DFT results

- Ge2 S1 Se1, two-dimensional structure: PBEsol E_vac − E_CBM 3.4 eV
- S2 W1, two-dimensional structure: revPBE E_vac − E_CBM 3.8 eV